Computed values

4H-SiC, As–B complex (As_Si–B_C), 4H polytype, charge 0, on the C site with 4 Si at 1.89 Å and the Si site with 4 C at 1.89 to 1.90 Å, atom: B with 3 Si at 1.92 to 1.93 Å and 1 As at 1.93 Å, part of the defect | r2SCAN meta-GGA | Bader charge of B (ground state): -1.72 e
(111) surface of iridium with 25% of its fcc hollows occupied by oxygen in a 2×2 superstructure, B atom (bonded to O and 3 Ir of the surface) of reacted BH3 (split into B (on Ir and O), 2 × H (on Ir) and OH (with O from the slab, with no bond to the surface)), adsorbed at an areal density of 0.98/nm² | r²SCAN on r²SCAN+rVV10 geometries (remark: other products may be lower) | Bader charge of B (ground state): 1.23 e | Bader charge of B (with the core hole, counting its charge): 0.42 e | adsorbate's gain of Bader electrons with the core hole (which overstates the charge transfer): 1.81
cubic BN in F-43m, No. 216, C atom occupying a N lattice site, charge state +1 | r2SCAN meta-GGA | Bader charge of B (mean over 2 atoms 4.1 Å from the defect's centre): 2.19 e
one boron atom introduced into the amorphous Ta2N structure, in one cell, at the highest saddle of the easiest endless path, with nearby atoms N 2.13, Ta 2.15, Ta 2.19, Ta 2.26, Ta 2.31, Ta 2.63 Å away | r2SCAN meta-GGA (remark: a learned potential made the glass) | Bader charge of B: -0.96 e | rough partial volume of B: 8.5 Å³ | largest displacement of a host atom (one of Ta): 0.63 Å
adsorbate-free Rh(111), B atom (bonded to 3 Cl, and to Rh of the surface) of intact adsorbed BCl3, adsorbed at an areal density of 1.01/nm² | r²SCAN on r²SCAN+rVV10 geometries (remark: at best metastable, as a reacted form is lower) | Bader charge of B (ground state): 1.53 e | Bader charge of B (with the core hole, counting its charge): 0.28 e | adsorbate's gain of Bader electrons with the core hole (which overstates the charge transfer): 1.03
(2×1)-reconstructed Si(100) surface with each dimer atom capped by one H, B atom (bonded to 4 H, and to Si of the surface) of intact adsorbed BH3, adsorbed at an areal density of 0.85/nm² | r²SCAN on r²SCAN+rVV10 geometries | Bader charge of B (ground state): 1.70 e | Bader charge of B (with the core hole, counting its charge): -0.20 e | adsorbate's gain of Bader electrons with the core hole (which overstates the charge transfer): 0.28
bare Ru(0001), B atom (bonded to 3 H, and to 3 Ru of the surface) of intact adsorbed BH3, coverage 0.99 per nm² | r²SCAN on r²SCAN+rVV10 geometries | Bader charge of B (ground state): 1.10 e | Bader charge of B (with the core hole, counting its charge): -0.42 e | adsorbate's gain of Bader electrons with the core hole (which overstates the charge transfer): 1.08
TaC in Fm-3m, interstitial B, most stable site, B next to 3 C and 1 Ta | r2SCAN meta-GGA | Bader charge of B: 0.95 e | Bader volume of B: 3.8 Å³
hexagonal AlN in P63mc, No. 186, B on Al's site at the I2 stacking fault on (0001), charge state 0 | r2SCAN meta-GGA | Bader charge of B (on the site nearest the fault plane): 2.16 e | distance from B to its nearest atom (on the site nearest the fault plane): 1.683 Å | Bader charge of B (far from the fault): 2.18 e | distance from B to its nearest atom (far from the fault): 1.651 Å | relaxation volume (far from the fault): -10.0 Å³
adsorbate-free Mo(110), B atom (in BH2; bonded to 2 H, and to 4 Mo of the surface) of the adsorbed product of the step BH3 → BH2* + H*, adsorbed at an areal density of 0.89/nm² | r²SCAN on r²SCAN+rVV10 geometries (remark: the product may have lower forms) | Bader charge of B (ground state): 0.40 e | Bader charge of B (with the core hole, counting its charge): -0.91 e | adsorbate's gain of Bader electrons with the core hole (which overstates the charge transfer): 1.10
excess B atom in non-crystalline W2N, relaxed from the largest voids, site-averaged | r2SCAN meta-GGA (remark: a learned potential made the glass) | Bader charge of B (at the easiest hop's saddle): 0.55 e | Bader volume of B (at the easiest hop's saddle): 6.7 Å³ | magnetic moment of B (at the easiest hop's saddle): 0.0 μB | distance from B to its nearest atom (at the easiest hop's saddle): 1.53 Å
cubic InAs in F-43m, No. 216, B on In's site at the intrinsic stacking fault on (111), charge state 0 | r²SCAN (VASP) | Bader charge of B (on the site nearest the fault plane): 0.2 e | shortest B-As distance (on the site nearest the fault plane): 2.186 Å | displacement of B off its site (on the site nearest the fault plane): 0.02 Å | Bader charge of B (far from the fault): 0.2 e | shortest B-As distance (far from the fault): 2.183 Å | displacement of B off its site (far from the fault): 0.00 Å